formula, symmetry, theory, result
Co2FeO4, "R-3m, no. 166", DFT-r2SCAN, energy of formation -1.40 eV/atom
TiRu2Os3Al4, "R-3m, no. 166", DFT-r2SCAN, density 11.30 g/cm³; energy above competing phases 21 meV/atom; cohesive energy 6.23 eV/atom; states at Fermi level 0.74 per eV per atom